Computed values

| Compound | Space group | Case | Method | Cleaving energy [J/m2] |
|---|---|---|---|---|
| CuP₂BiSe₆ | No. 148 | ultrathin sheet, 2-layer slab | rev-vdW-DF2 | 0.3 |
| NbV₃Te₈ | No. 166 | ultrathin sheet, 2-layer slab | r2SCAN+D3(BJ) | 0.3 |
| SnAsTe3 | R3m | sheet, 1 layer | rVV10 | 0.5 |
| Mo₂ReSSe₅ | No. 8 | ultrathin sheet, 1-layer slab | rVV10 | 0.5 |
| CrGe₂F₆ | No. 2 | ultrathin sheet, 1-layer slab | r2SCAN+rVV10 | 0.2 |
| PtTa₂S₆ | No. 12 | ultrathin sheet, 1-layer slab | rev-vdW-DF2 | 0.4 |
| CoSe | R-3m | sheet, 4 layers | r2SCAN+rVV10 | 0.4 |
| ZrSeTe | No. 11 | ultrathin sheet, 1-layer slab | rVV10 | 0.4 |